Simulation summary

| crystal | space group | functional | remark | calculated band gap with SOC [eV] |
|---|---|---|---|---|
| MgAl10O16 | R3m, rhombohedral | HSE06 | - | 6.57 |
| LuAuSi | P-6m2, hexagonal | HSE06 | - | 0.00 |
| Sc8IrGa2 | C2/m, monoclinic | r2SCAN | - | 0.00 |
| CsNpCuPo3 | Cmcm | r²SCAN+rVV10 | - | 0.00 |
| La4Sb2N2Se | C2/m, monoclinic | HSE06 | - | 0.00 |
| Cu2MgSnTe4 | P-42m, tetragonal | HSE06 | - | 0.00 |
| Sc3Au2In | P4/mmm, tetragonal | r2SCAN | - | 0.00 |
| KTl2S2 | R-3m | r²SCAN+rVV10 | - | 0.00 |
| NbOsTe4 | Pmn2_1, orthorhombic | r²SCAN+rVV10 | - | 0.00 |
| GaNb2Te4 | P2_1/c, monoclinic | r²SCAN+rVV10 | - | 0.00 |
| HfZrGe | P-62m, hexagonal | r2SCAN | - | 0.00 |
| Pd12SnSb3 | P4/mmm, tetragonal | r2SCAN | - | 0.00 |
| TaBS | R-3m, rhombohedral | r²SCAN+rVV10 | - | 0.00 |
| Au4In3Sn3 | P3m1, trigonal | r2SCAN | - | 0.00 |
| Sc5Pt4Cu | P4/mmm | r2SCAN | - | 0.00 |
| PdPt2B | Imma, orthorhombic | r2SCAN | - | 0.00 |
| Ca2Pt4AuGe3 | P-4m2 | r2SCAN | - | 0.00 |
| ScIr2Si2 | I4/mmm | r2SCAN | - | 0.00 |
| NiPtGe | P4/nmm, tetragonal | HSE06 | - | 0.00 |
| Ag2BiSbTe4 | I-4m2 | HSE06 | - | 0.00 |
| Sc2Mg2Ir4B | I4/mmm, tetragonal | r2SCAN | - | 0.00 |
| Ca2Ir2GaSn3 | Cm, monoclinic | r2SCAN | - | 0.00 |
| Er3Os4Ge13 | Pm-3n, cubic | r2SCAN | 4f levels left out | 0.00 |
| Pd2Pt3Ge2 | C2/m, monoclinic | r2SCAN | - | 0.00 |
| LaPdBi2 | P4/nmm, tetragonal | r²SCAN+rVV10 | - | 0.00 |
| Ba2SnSbSe5 | Cmc21 | HSE06 | - | 0.00 |
| GaGeSb | P-3m1, trigonal | r²SCAN+rVV10 | - | 0.00 |
| Hf5Co6Al | Immm, orthorhombic | r2SCAN | - | 0.00 |
| VMoAu | C2/m, monoclinic | r2SCAN | - | 0.00 |
| Ce2HfZrN4 | P2/m, monoclinic | r2SCAN | - | 0.00 |
| YbCuBi | P63/mmc | HSE06 | - | 0.00 |
| Sc3CuAu2Zn3 | P-62m | r2SCAN | - | 0.00 |